DFT results

Compound	Symmetry	Method	Result
Rb2BiPuTe4	P2/m	r2SCAN+rVV10 shifted to the HSE06 gap	calculated onset above band gap 0.47 eV; onset of direct absorption at 10 per μm 2.69 eV; direct absorption at 589 nm 0.47 per μm; efficiency of an ideal solar cell 0.5 μm thick by direct absorption 14.6 %
BaPtAuZn2	I4mm	DFT (r2SCAN)	colour CIELAB (L*) 80; colour CIELAB (a*) 4; colour CIELAB (b*) 7; colour CIELAB (C*) 9
CrTeS	F-43m	DFT (r2SCAN)	states at the Fermi level 0.53 per eV per atom
AsSeCl	P3m1	r2SCAN+rVV10	volume 23.9 Å³/atom
K2ZrAs2	Ibam	r2SCAN+rVV10 shifted to the HSE06 gap	calculated onset above band gap 0.24 eV; onset of direct absorption at 10 per μm 1.61 eV; direct absorption at 589 nm 17 per μm; efficiency of an ideal solar cell 0.5 μm thick by direct absorption 27.7 %
AcGaSe3	C2/m	r2SCAN+rVV10	volume 27.8 Å³/atom
AmZn5	P6/mmm	DFT (r2SCAN)	states at Fermi level with spin-orbit coupling 0.55 per eV per atom
Sr2ZnPdO5	Cmc21	r2SCAN with spin–orbit coupling	r2SCAN gap with the coupling 0.69 eV
KSF5	Cc	DFT (r2SCAN)	quadrupole coupling size (S) 24.5 MHz; highest NQR line (S) 12.3 MHz
Ti8PtCu3	P4/mmm	DFT (r2SCAN)	interband ε2 (3 eV) 12; interband ε2 (5 eV) 7.5
Pd6Cu3Ag2	R-3m	DFT (r2SCAN)	mean interband ε2 from 800 to 2500 nm 31
Mg4Rh5In	P4/mmm	DFT (r2SCAN)	reflectance (450 nm) 51 %; reflectance (550 nm) 54 %; reflectance (633 nm) 57 %; reflectance (650 nm) 57 %
BaN2F	Pmmn	DFT (r2SCAN)	net moment 0.25 μB/atom
Ta5Nb6Pd	Immm	DFT (r2SCAN)	states at the Fermi level per eV per atom of its element (Ta 5d) 0.88; states at the Fermi level per eV per atom of its element (Nb 4d) 0.89; states at the Fermi level per eV per atom of its element (Pd 4d) 0.22
Y2Cu3Zn5	P-4m2	DFT (r2SCAN)	plasma frequency 5.82 eV; rms Fermi velocity 6.54 ×10⁵ m/s; resistivity times mean free path 9.98 ×10⁻¹⁶ Ω m²; lowest plasma frequency 3.95 eV; highest plasma frequency 6.56 eV; resistivity times mean free path along best axis 7.78 ×10⁻¹⁶ Ω m²
L12 ScGa3	Pm-3m	DFT (r2SCAN)	mean Bader basin volume (Sc) 11.2 Å³; mean Bader basin volume (Ga) 18.8 Å³
CeRhPb	P-62m	DFT (r2SCAN)	states at the Fermi level per eV per atom of its element (Ce 5d) 0.48; states at the Fermi level per eV per atom of its element (Ce 4f) 3.42; states at the Fermi level per eV per atom of its element (Rh 4d) 0.36; states at the Fermi level per eV per atom of its element (Pb 6s) 0.017; states at the Fermi level per eV per atom of its element (Pb 6p) 0.51
C6H10N18O2	P-1	r2SCAN+rVV10	electrons per atom (filled shells, C 2p) 2.0; band centre from the valence band top (filled shells, C 2p) -6.26 eV; electrons per atom (filled shells, H 1s) 0.5; band centre from the valence band top (filled shells, H 1s) -8.04 eV; electrons per atom (filled shells, O 2p) 4.6; band centre from the valence band top (filled shells, O 2p) -2.97 eV
EuCu2SiS4	I-42m	DFT (r2SCAN)	net moment 0.88 μB/atom
Hf3Cu4Sn2	P-62m	DFT (r2SCAN)	field gradient Vzz (Hf) -7.60 ×10²¹ V/m²; field gradient's asymmetry (Hf) 0.44; quadrupole coupling size (Hf) 620 MHz; highest NQR line (Hf) 130 MHz; field gradient Vzz (Sn) -7.23 ×10²¹ V/m²; field gradient's asymmetry (Sn) 0.00
BiCdO2At	P21/m	r2SCAN shifted to the HSE06 gap with spin–orbit coupling	refractive index at long wavelengths 2.51; electronic permittivity 6.32; refractive index at 589 nm 2.86; birefringence at long wavelengths 0.194; birefringence at 589 nm 0.215; onset of direct absorption at 1 per μm 2.01 eV
LaAuSn	P63/mmc	DFT (r2SCAN)	volume 26.9 Å³/atom
Zr3NbN3	Cmcm	DFT (r2SCAN)	resistivity times mean free path along worst axis 14.9 ×10⁻¹⁶ Ω m²
Hf2Cr3Si	R-3m	DFT (r2SCAN)	calculated band gap 0.00 eV